Mo2VReS8 (space group Imm2) by LDA (remark: doubtful: it includes the strain energy of another functional's geometry) -> E_form -1.00 eV/atom
W4C3 (space group R-3m), on the lattice of V4C3 by PBEsol -> near-Fermi-level density of states (DOS, window half-width ≈ 0.2 eV) 0.399 states/eV per atom, G_H 251.7 GPa, VRH Young's modulus 672.4 GPa, elastic modulus C11 996.2 GPa, elastic modulus C12 439.9 GPa, elastic modulus C13 582.6 GPa
TiVGe2 (space group Pmm2), (100) in-plane biaxial strain of +1.5% by PET-OMAD-S (machine-learned potential) -> E_strain 3.901 meV atom⁻¹, mean in-plane stress (negative in compression) 3.029 GPa
La2Zn3Hg5 (space group C2) by optB88-vdW (remark: doubtful: it includes the strain energy of another functional's geometry) -> E_form -0.37 eV/atom
Fe2Rh5Pt (space group I4/mmm), +3% biaxial strain in the (001) plane by PBEsol+DMFT -> maximum long-time d-shell magnetic moment in the paramagnetic phase 2.724 μ_B, largest equal-time local magnetic moment of any d shell 2.938 μ_B
SnC9Si2 (space group P-4m2), uniaxial strain ε = +2.4% along [110] by r²SCAN -> mean transverse strain ε_trans -0.493 %
HgZn6S7 (space group R3m) by rMGGAC -> theoretical E_g 1.93 eV
Mg3Zn3S5Se (space group P1) by r²SCAN -> cell volume per atom 21.6 Å^3/atom